Formula & Symmetry & Case & Theory & Remark & Result \\
\hline
B2 NiMn & Pm-3m & Pd_Ni center, 1 in every 16 substituted & PBEsol & - & cell parameter a 2.883 angstrom; average distance from the dopant site to its 8 nearest neighbors 2.555 angstrom; ΔV/V (per-atom volumes) 1.434 % \\
Ti2ZnN & P6_3/mmc & Hf_Ti center, 1 in every 16 substituted & r2SCAN & doubtful & energy of substitution 0.34 eV \\
Sr4Sn2PO7 & Cm & short dopant–dopant distance & r2SCAN & - & shortest P···P pair distance d_min 2.199 angstrom \\
La6Co2N & C2/m & - & PBEsol+DMFT & - & maximum PM-phase persistent d-shell moment 0.071 μB; max. instantaneous d moment 1.405 μB; QP mass enhancement 1.049 \\
Co4In3Sn4Pb & Amm2 & - & SevenNet-l3i5 (machine-learned potential) & - & ΔE_f -0.04 eV atom⁻¹ \\
Ca3N2 (100) surface & C2/m & 19.4 Å thick film & r2SCAN & - & VBM depth below vacuum 2.59 eV \\
ordered Zr0.5Ti0.5PtSi & Pmc2_1 & Ni_Pt center (next to 2 Pt, 4 Si, 4 Ti and 2 Zr), 1 in every 8 substituted & OFR2 & doubtful: the average over energy may be far from the value at the Fermi level itself, and can even change the other way & density of states within about 0.4 eV of the Fermi energy 0.381 states/eV per atom \\
Co2NiAl & P4/mmm & Ga_Al center, 1 in every 8 substituted & PBEsol & - & cell parameter a 3.452 angstrom; c lattice constant 3.688 angstrom; average distance from the dopant site to its 12 nearest neighbors 2.498 angstrom; ΔV/V (per-atom volumes) 0.121 % \\
TaSn3Te4S2Se2 & Pm & - & LDA & doubtful: it includes the strain energy of another functional's geometry & energy relative to the composition-weighted average of TaSn3S6Se2 and TaSn3Te6Se2 in their Pm forms 4.219 meV atom⁻¹ \\
Ti2GeO6 & P42/mnm & (001) surface, 8.8 Å film & LDA+U & - & VBM depth below vacuum 6.37 eV \\
Ti4NiCu & P4/mmm & - & HISS & - & density of states within about 0.4 eV of the Fermi energy 0.480 states/eV per atom \\
FeCo4 & I4/m & (110) surface, 13.2 Å film & r2SCAN & - & E_surf 2.85 J/m² \\
Sc3Pd4Ag & R-3m & - & r2SCAN & - & cell parameter a 4.618 angstrom; c lattice constant 22.40 angstrom \\
HfTi2MoC2N2 & C2 & - & PET-OMAD-S (machine-learned potential) & - & volume per atom 10.3 Å³/atom \\
ordered Sc0.5In0.5N & P-4m2 & v_Sc (q = 0) center, 32-atom supercell & r2SCAN & - & net magnetic moment of the simulation cell (spin only) 3 μB; highest spin magnetic moment among all atomic sites 0.593 μB \\
Zr6ZnBi2 & P-62m & - & r2SCAN & - & volume per atom 22.8 Å³/atom \\
TiTaV2O6 & R3 & - & PBEsol+DMFT & - & maximum PM-phase persistent d-shell moment 2.662 μB; max. instantaneous d moment 2.826 μB \\
Ti3Fe2Ga & P4/mmm & - & r2SCAN & - & volume per atom 13.6 Å³/atom \\
ordered Mg0.25Cd0.25Zn0.5Te & Pm & As_Te center (next to 1 Cd, 2 Mg and 1 Zn), As doping level: 12.5% & PBEsol & doubtful & net magnetic moment of the simulation cell (spin only) 0.161 μB; highest spin magnetic moment among all atomic sites 0.031 μB \\
YRh3P & I4mm & neutral Y vacancy, 25-atom cell, from the pure elements & HSE06 & doubtful: it includes the strain energy of another functional's geometry & E_f 5.79 eV \\
ZrTaC & P2/m & - & HSEsol & - & density of states within about 0.4 eV of the Fermi energy 0.454 states/eV per atom; energy relative to the composition-weighted average of Zr2C and Ta2C in their P-3m1 forms 47.25 meV atom⁻¹ \\
wurtzite CdS & P63mc & Mo substituting for Cd, 1 in 18 & r2SCAN+rVV10 & doubtful & net magnetic moment of the simulation cell (spin only) 0.250 μB; highest spin magnetic moment among all atomic sites 0.187 μB \\
stannite Cu2CdSnSe4 & - & O_Se center, 1 in every 16 substituted & r2SCAN & - & cell parameter a 5.801 angstrom; c lattice constant 11.27 angstrom; average distance from the dopant site to its 4 nearest neighbors 2.137 angstrom; ΔV/V (per-atom volumes) -3.508 % \\
MgYCu2 (110) surface & Fm-3m & 4.6 Å thick film & HSE06 & - & work function φ 3.00 eV \\
ScCu4In3O8 & P2/m & S_O center (site 2 of 4), 1 in every 16 substituted & vdW-DF-cx & doubtful: it includes the strain energy of another functional's geometry & energy of substitution 2.45 eV \\
ordered HfSn0.5Ge0.5O4 & Pmmm & Ge_Sn (q = 0) center, 48 atoms per supercell, pure elements as reference & r2SCAN & - & E_f 0.15 eV \\
CoCuC8N12 & Cmmm & - & r2SCAN+rVV10 & not the ground state & ρ 2.026 g/cm^3; mean distance to the closest neighbouring atom 1.259 angstrom; cell parameter a 9.293 angstrom; lattice parameter b 9.404 angstrom; c lattice constant 7.254 angstrom; mean interatomic distance between copper and its 4 nearest neighbouring atoms 1.952 angstrom \\
Zr5Ir3 & P6_3/mcm & Ti_Zr center (8-fold site), 1 in every 20 substituted & PBEsol & - & density of states within about 0.4 eV of the Fermi energy 0.855 states/eV per atom \\
2H-NbSe2 & P63/mmc & neutral Nb vacancy, 24-atom cell, Se-rich & rev-vdW-DF2 & - & E_f 1.55 eV \\
PH4Br & P4/nmm & H_i (q = 0) center, 48-atom supercell & LDA+SOC & doubtful: differences from other cells or methods may come from unequal k-meshes, smearings or other settings & highest spin magnetic moment among all atomic sites 0.255 μB \\
LaAlTaNbO8 & P2 & - & HSE06 & doubtful: the cell and its end members may not have kept one structure & energy relative to the composition-weighted average of LaAlTa2O8 and LaAlNb2O8 in their P2 forms -2.389 meV atom⁻¹ \\
Ag2HgGeS2Te2 & Fmm2 & - & HSEsol & - & density of states within about 0.4 eV of the Fermi energy 0.042 states/eV per atom \\